DFT results

r2SCAN+rVV10 predicts that KSrPS4 [Pnma] has an elastic constant (C44) of 9.1 GPa, an elastic constant (C55) of 1.0 GPa and an elastic constant (C66) of 14.0 GPa. DFT-r2SCAN gives Ti4IrSb2 [I4/mcm] a states at the Fermi level per eV per atom of its element (Ti 3d) of 0.67, a states at the Fermi level per eV per atom of its element (Ir 5d) of 0.29, a states at the Fermi level per eV per atom of its element (Sb 5s) of 0.003 and a states at the Fermi level per eV per atom of its element (Sb 5p) of 0.063. DFT-r2SCAN gives LaPtP [P-6m2] an absorption of a small sphere in water (400 to 700 nm) of 13 μm²/μm³ and an absorption of a small sphere in water (700 to 1350 nm) of 3.1 μm²/μm³. DFT-r2SCAN predicts that AgZnRuF6 [P-31c] has a field gradient Vzz (Ag) of -2.33 ×10²¹ V/m², a field gradient's asymmetry (Ag) of 0.00, a field gradient Vzz (Zn) of 2.38 ×10²¹ V/m², a field gradient's asymmetry (Zn) of 0.00, a quadrupole coupling size (Zn) of 7.03 MHz and a highest NQR line (Zn) of 2.11 MHz.